Crystal	Space group	Functional	Computed E_g [eV]
MnSiP₅	P-1	DFT-HSE06	1.1
BaSnW₂O₈ (barium tin tungsten oxide)	P2₁	DFT-HSE06	4.0
Ba₄Zr₃O₁₀ (barium zirconium oxide)	I4/mmm	DD-RSH-CAM with spin-orbit coupling	5.9
B8AsP	R3m	DFT-HSE06	2.2
ordered Mg₀.₇₅Cd₀.₂₅Se₀.₁₂₅S₀.₈₇₅	I4/mmm	DFT-HSE06	1.2
Y₄TaN₅ (yttrium tantalum nitride)	I4	DFT-r2SCAN	0.0
Mn-Co-Al compound MnCo₃Al₂	P4/mmm	DFT-r2SCAN	0.0
Fe-Co-Ni compound FeCo₃Ni₂	P-62m	DFT-r2SCAN	0.0